DFT results

* PtAs2 (No. 205): PET-OMat-S (machine-learned potential) lowest ω_opt(Γ) (< 0 if imaginary) 96.83 1/cm
* Hg6SSe2Te3 (No. 156): PET-OMat-S (machine-learned potential) average volume per atom 33.2 Å³ per atom
* BaSrTiSnO6 (No. 47), under an applied pressure of 5 GPa: DFT (PBE) cell parameter a 4.032 angstrom, lattice constant b 5.671 angstrom, c-axis length 5.693 angstrom, ρ 6.218 g/cm3, average nearest-neighbor distance ⟨dNN⟩ 2.149 angstrom, shortest O nearest-neighbour distance 1.956 angstrom
* β1-NiZn, +3% biaxial strain in (001), no Poisson relaxation: PET-MAD-S 1.6 (machine-learned potential) E_strained − E_unstrained 18.44 meV/atom, average in-plane stress (tensile positive) 7.947 GPa
* PtPdSi2 (No. 6): DFT (PBEsol) average volume per atom 14.7 Å³ per atom
* Ta6Fe8Ni8Ge7 (Fm-3m): DFT (PBE) E_f -0.27 eV atom⁻¹
* Bi2O2Se (No. 139), ε_[001] = -2.4%, uniaxial: DFT (PBEsol) calculated smallest direct gap 1.386 eV
* CoNiSi2 (No. 26), -2.4% biaxial strain parallel to (001): PET-OMat-S (machine-learned potential) average volume per atom 11.6 Å³ per atom
* MgHg3S3Se (No. 6), +2% biaxial strain parallel to (001): DFT (PBE) average volume per atom 27.4 Å³ per atom
* Ti3Nb2N5 (No. 166): SevenNet-0 (machine-learned potential) (remark: without LO-TO splitting) highest Γ-point phonon frequency 593 1/cm
* delta-MoN (No. 186): r²SCAN+D3(BJ) E_f -0.57 eV atom⁻¹; vs experimental value: MoN (phase not stated): formation enthalpy = -70 kJ/mol
* PdNi3 (No. 65): DFT (PBE) D(E) averaged from about 0.2 eV below to about 0.2 eV above EF 1.586 states/eV per atom, near-EF spin polarization -78.88 %, largest atomic spin magnetic moment 0.762 Bohr magnetons